Computed values

| Compound | Symmetry | Case | Method | Result |
|---|---|---|---|---|
| monoclinic PtNi3Si4 | P2_1/m, no. 11 | Zn incorporated on the Si sublattice (Zn(Si)) (next to 6 Ni and 2 Si), 1 in 16 | r²SCAN | density of states N(E) averaged over approximately EF ± 0.4 eV 0.252 states/eV per atom |
| (0 1 0) monoclinic MnPdTe4 surface | C2/m, no. 12 | 8.0 Å film | GGA-PBEsol | work function Φ 4.72 eV |
| VCoNi3Si7 | Amm2 | Ga substituting for Si (site 3 of 5), 1 in 14 | HSE | ΔE_sub 0.10 eV |
| orthorhombic Ba2SnBi2 | Immm, no. 71 | - | r2SCAN+SOC | density of states N(E) averaged over approximately EF ± 0.2 eV 0.503 states/eV per atom |